DFT results

- Rb2CdZn2O4 (C2/m): MACE-MPA-0 (machine-learned potential) (remark: without LO-TO splitting) maximum zone-center phonon frequency (no LO-TO splitting) 432 1/cm
- CuCrS2 (R3m), (11-20) surface, 6.9 Å film: r2SCAN (remark: doubtful: it includes the strain energy of another functional's geometry) surface energy per unit area 0.77 J/m^2
- 2H-silver aluminate, ruthenium substituting for silver (RuAg), 1 of 8 replaced: r2SCAN cell parameter a 2.876 Å, lattice parameter c 12.26 Å, ⟨dNN⟩ (dopant site, 2-fold coordination) 2.026 Å, ΔV/V (per-atom volumes) -0.255 %
- CaMgSc4O8 (R3m): GW (G₀W₀@r2SCAN) theoretical largest spacing between adjacent energy levels near the Fermi level 6.297 eV, theoretical electronic gap between occupied and empty levels 6.297 eV
- ZnSiO3 (zinc metasilicate) (Pnma), (0 0 1) surface, slab thickness = 9.6 Å: PBEsol theoretical min. direct gap 2.801 eV
- SrNi3Al2 (P6/mmm), zinc substituting for aluminum (ZnAl), 1 of 12 replaced: r2SCAN energy of substitution 0.63 eV
- Nb4Pt (Fmmm), (1 0 0) surface, slab thickness = 6.9 Å: r2SCAN average DOS within approximately ±0.2 eV of the Fermi level 1.320 states/eV per atom
- Sr2MnPt7P3 (F222), antimony substituting for phosphorus (SbP) (4-fold site), 1 of 6 replaced: r2SCAN average DOS within approximately ±0.4 eV of the Fermi level 0.390 states/eV per atom, spin polarisation in the vicinity of the Fermi level 8.50 %, net magnetic moment of the simulation cell (spin only) 9.641 μB, largest on-site spin moment 4.372 μB
- MoO2Cl2 (Cc), sheet, 2 layers: r2SCAN ionisation energy 8.35 eV
- CsRbTlSb (Imm2): HSEsol theoretical electronic band gap 0.35 eV
- YPt2Ge (P6_3/mmc), palladium substituting for platinum (PdPt), 1 of 16 replaced: r2SCAN+rVV10 average DOS within approximately ±0.4 eV of the Fermi level 0.364 states/eV per atom
- Cs2UO4 (I4/mmm), (100) surface, 8.7 Å film: r2SCAN+D3(BJ)-ATM electron affinity (EA) 2.02 eV